Computed values

## Ta2RuNiSn2 (I-42d)
BEEF-vdW results
calculated band gap: 0.32 eV

## PdNiCu (I4mm)
DFT-PBEsol results
volume: 12.2 Å³/atom

## Ba4Ag3Ga (Pmm2), V_Ag^{0} (site 1 of 3), 32-atom cell
DFT-HSE06 results
density of states within about 0.4 eV of the Fermi level: 0.691 states/eV per atom

## CuSbTe (1 1 0) (Pnma), 8.2 Å film
MACE-MPA-0 (machine-learned potential) results
surface energy: 0.37 J/m2

## Rh3Cu7 (C2/m), (110) surface, 14.1 Å film
HISS results
remark: doubtful: it includes the strain energy of another functional's geometry
surface energy: 1.77 J/m2

## Rh5GaS8 (F222), H_i^{0}, 28-atom cell, from the pure elements
SevenNet-0 (machine-learned potential) results
remark: doubtful
defect formation energy: 0.26 eV

## WRu3Si2 (P4/mmm)
PET-OMat-S (machine-learned potential) results
elastic constant C44: 114.4 GPa
Poisson's ratio (Hill average): 0.296

## Sc2InF7 (Cmmm), V_F^{0} (site 2 of 3), 30-atom cell
DFT-HSE06 results
calculated widest gap near the Fermi level: 2.178 eV
calculated gap between filled and empty levels: 1.553 eV
net spin moment of the cell: 1 μB
largest spin moment on one atom: 0.090 μB

## cubic AlN (F-43m), Mn_Al, 1 in 27
DFT-HSE06 results
net spin moment of the cell: 4 μB
largest spin moment on one atom: 3.728 μB

## Sn3Si5Ge8 (R3m), As substituting for Ge (site 5 of 8), 1 in 24
DFT-r2SCAN results
density of states within about 0.4 eV of the Fermi level: 0.129 states/eV per atom

## SrPtAuSn2 (1 0 0) (P4/nmm), 4.7 Å film
TASK results
work function: 3.19 eV

## Mn4Co4Si3Ge (Pm)
DFT-PBEsol results
remark: doubtful: the average over energy may be far from the value at the Fermi level itself, and can even change the other way
density of states within about 0.4 eV of the Fermi level: 0.706 states/eV per atom

## TiNb5Co4Ni2 (Imm2)
DFT-r2SCAN results
mean distance from Ni to its 13 nearest neighbours: 2.749 Å

## IrCo4Al5 (P4/mmm)
BEEF-vdW results
remark: doubtful: it includes the strain energy of another functional's geometry
energy of formation: -0.66 eV/atom

## Nb2Mo3Si10 (Fmmm)
HSE03 results
density of states within about 0.4 eV of the Fermi level: 0.207 states/eV per atom

## CsAu3S2 (P-3m1)
r²SCAN0 results
calculated widest gap near the Fermi level: 3.852 eV
calculated gap between filled and empty levels: 3.852 eV